Computed values

GW (G0W0 from r²SCAN) run on Li3Mg2Be2Al3S10 [#4] finished: calculated energy band gap = 6.1 eV